DFT results

Crystal  Symmetry  Case  Method  Atomic magnetic moment of vanadium [μ_B]
TiSi  Pnma  V on Si's site  optB86b-vdW on r2SCAN geometries  0